formula	method	remark	reaction energy (each species adsorbed separately) [eV]
surface reaction C$_2$H$_2$(ads) + O(ads) → CHC(ads) + OH(ads) on Ni(111)	r2SCAN+rVV10//rev-vdW-DF2	not checked against measurements	0.32